optB88-vdW//rev-vdW-DF2 gives Mo(NH$_2$)Br$_2$ adsorbed on the Mo/N-terminated (001) surface of β-Mo$_2$N (remark: the same calculation in rev-vdW-DF2 missed its lab check; some starts fell apart, so it may be short-lived) a formation energy (against Mo(s), HBr(g), NH3(g) and H2(g)) of -4.18 eV.

optB88-vdW//rev-vdW-DF2 gives SiH2Br adsorbed on Mo(321) (remark: the same calculation in rev-vdW-DF2 missed its lab check) a formation energy (against SiH4(g), HBr(g) and H2(g)) of -3.12 eV.

optB88-vdW//rev-vdW-DF2 predicts that adsorbed CH$_3$C(C)CC(CH$_2$)CH$_2$ on Ru(10$\bar{1}$5) (remark: the same calculation in rev-vdW-DF2 missed its lab check) has a formation energy (against CH4(g) and H2(g)) of 5.44 eV.

DD-PBE0 gives amorphous indium gallium oxide (1:2 In:Ga) with one O replaced by F (O site, host d(O–Ga) = 1.93, 1.95, 1.97 Å and d(O–In) = 2.15 Å, E$_F$ = E$_{CBM}$, μ = ½E(F$_2$) and ½E(O$_2$)) (remark: a learned potential made the glass; not checked against measurements; one site in one model; may include the glass's own relaxation; the ion has left its site, so it's more like an interstitial near a neutral vacancy) a formation energy (charge -1) of -0.01 eV.

DD-PBE0 predicts that interstitial Cl in amorphous In-Ga-Zn-O with an In:Ga:Zn atomic ratio of 3:2:1 (at a site where it rests at charge -1 as a chloride ion, with Cl bonded to In at 2.56 Å, Zn at 2.64 Å, In at 2.94 Å, Fermi level at the conduction band minimum, against ½Cl2) (remark: a learned potential made the glass; not checked against measurements; one site in one model) has a formation energy (charge -1) of -1.01 eV.

rev-vdW-DF2 predicts that Ni(CH3CH(CH2)NCHCHNCH(CH3)CH3)(iPr-dad) adsorbed on Ni-terminated δ-Ni2Si(100) (axes b < a < c) (iPr-dad: 1,4-diisopropyl-1,4-diazabutadiene) (remark: this method missed its lab check) has a formation energy (against Ni(s), CH4(g), NH3(g) and H2(g)) of 12.91 eV.

HSE06 (relaxed in HSE06) gives the H2O/2OH defect from one additional water molecule in amorphous In-Ga-Zn-O (cation composition 5:1:3) (at a site beside a void where it rests at charge 0 as two hydroxyls, with O bonded to In at 2.11 Å, Zn at 2.12 Å, In at 2.28 Å, and O bonded to Zn at 2.13 Å, In at 2.28 Å, Zn at 2.37 Å, Zn at 2.50 Å, Fermi level at the conduction band minimum, against water vapour) (remark: a learned potential made the glass; not checked against measurements, and a related check on crystals missed; without dispersion; one site in one model) a formation energy (charge 0) of -1.36 eV.

r2SCAN+rVV10//rev-vdW-DF2 gives Ta(N(CH3)2)2 adsorbed on Al-terminated Al3Ta(110) (remark: the same calculation in rev-vdW-DF2 missed its lab check) a formation energy (against Ta(s), CH4(g), NH3(g) and H2(g)) of 3.14 eV.

hybrid DFT (HSE06) predicts that N on O's site in amorphous In-Ga oxide (In:Ga = 2:1) (at an O site originally bonded to Ga at 1.90 Å, In at 2.03 Å, In at 2.18 Å, Fermi level at the conduction band minimum, against ½N2 and ½O2) (remark: a learned potential made the glass; not checked against measurements, and a related check on crystals missed; a single hole may be bound too weakly; one site in one model) has a formation energy (charge 0) of 4.73 eV.

r2SCAN+rVV10//rev-vdW-DF2 predicts that Al(iPr-amd)(CH3) adsorbed on Al/Ni-terminated NiAl(110) (iPr-amd: N,N'-diisopropylacetamidinate) (remark: the same calculation in rev-vdW-DF2 missed its lab check) has a formation energy (against Al(s), CH4(g), NH3(g) and H2(g)) of 5.44 eV.

optB88-vdW//rev-vdW-DF2 predicts that Al(CH$_3$)$_3$F adsorbed at the Al-terminated γ-TiAl(110) surface (remark: the same calculation in rev-vdW-DF2 missed its lab check) has a formation energy (against Al(s), CH4(g), HF(g) and H2(g)) of -0.95 eV.

HSE06 (relaxed in HSE06) gives amorphous indium zinc oxide (2:1 In:Zn) with one O replaced by Cl (O site, pre-defect bonds 2.07/2.10 Å to Zn and 2.17/2.32 Å to In, E$_F$ = E$_C$, vs. ½Cl$_2$ and ½O$_2$) (remark: a learned potential made the glass; not checked against measurements; one site in one model; includes a lasting rearrangement of the glass) a formation energy (charge -1) of 3.66 eV.

DFT (r2SCAN) gives interstitial O in amorphous In-Ga-Zn-O with an In:Ga:Zn atomic ratio of 2:1:3 (at a site where it rests at charge 0 as a peroxide ion, with O bonded to In at 2.15 Å, In at 2.27 Å, and O bonded to Zn at 1.93 Å, Zn at 2.07 Å, Fermi level at the conduction band minimum, against ½O2) (remark: a learned potential made the glass; not checked against measurements, and a related check on crystals missed; one site in one model) a formation energy (charge 0) of 0.60 eV and a formation energy (charge -2) of -0.36 eV.

DD-PBE0 predicts that Cl on O's site in amorphous In-Ga-Zn oxide (In:Ga:Zn = 1:1:2) (at an O site originally bonded to Ga at 1.90 Å, Zn at 2.08 Å, In at 2.09 Å, Zn at 2.25 Å, Fermi level at the conduction band minimum, against ½Cl2 and ½O2) (remark: a learned potential made the glass; not checked against measurements; one site in one model) has a formation energy (charge +1) of 2.05 eV.

optB88-vdW//rev-vdW-DF2 gives SiF on the Si-terminated (021) facet of TiSi$_2$ in the C49 structure (axis convention a < c < b) (remark: the same calculation in rev-vdW-DF2 missed its lab check) a formation energy (against HF(g), SiH4(g) and H2(g)) of -1.68 eV.

HISS predicts that the F_O defect in a-In-Ga-Zn-O with a cation ratio of In:Ga:Zn = 2:3:1 (O site, pre-defect bonds 1.95/2.12 Å to Ga and 2.13/2.30 Å to In, E$_F$ = E$_C$, vs. ½F$_2$ and ½O$_2$) (remark: a learned potential made the glass; not checked against measurements; one site in one model) has a formation energy (charge +1) of -0.27 eV and a formation energy (charge -1) of 0.40 eV.

rev-vdW-DF2 predicts that SiH2OH adsorbed on Si-terminated Mo3Si(110) (remark: this method missed its lab check) has a formation energy (against H2O(g), SiH4(g) and H2(g)) of -1.92 eV.

r2SCAN+rVV10//rev-vdW-DF2 gives CH2CHCH2 adsorbed on Ni/Si-terminated NiSi(111) (remark: the same calculation in rev-vdW-DF2 missed its lab check) a formation energy (against CH4(g) and H2(g)) of 1.22 eV.

r2SCAN+rVV10 gives an O vacancy near the interface of an amorphous HfO$_2$ layer on a WS$_2$ monolayer (in a-HfO$_2$, 4.2 Å from interface 1, site bonded to 3 Hf, E$_F$ at the monolayer WS$_2$ VBM, referenced to molecular O$_2$) (remark: one site in one model; a lower structure may be missing; not checked against measurements) a formation energy (charge +2) of 2.44 eV.

r2SCAN+rVV10//rev-vdW-DF2 predicts that SiClN(CH$_3$)$_2$ adsorbate on Si-terminated RhSi(011) with the MnP structure (lattice axes b < a < c) (remark: the same calculation in rev-vdW-DF2 missed its lab check) has a formation energy (against CH4(g), NH3(g), SiH4(g), HCl(g) and H2(g)) of -1.33 eV.

hybrid DFT (HSE06) gives an interstitially incorporated H$_2$ molecule in amorphous indium-zinc oxide (In:Zn molar ratio of 5:1) (averaged over sites bordering voids, Fermi level at the bottom of the conduction band, H$_2$ gas as reference) (remark: a learned potential made the glass; not checked against measurements) a formation energy (charge 0, where H2 stays whole) of 0.23 eV.

optB88-vdW//rev-vdW-DF2 gives Al(Me-amd) adsorbed on Co(0001) (Me-amd: N,N'-dimethylacetamidinate) (remark: the same calculation in rev-vdW-DF2 missed its lab check) a formation energy (against Al(s), CH4(g), NH3(g) and H2(g)) of 1.76 eV.

rev-vdW-DF2 predicts that adsorbed NH$_2$ on Rh(111) (remark: this method missed its lab check) has a formation energy (against NH3(g) and H2(g)) of -0.48 eV.

optB88-vdW//rev-vdW-DF2 gives cyclo[C(CH2CH3)CH2CH2CH2CH2] adsorbed on Ni(111) (remark: the same calculation in rev-vdW-DF2 missed its lab check; some starts fell apart, so it may be short-lived) a formation energy (against CH4(g) and H2(g)) of 4.81 eV.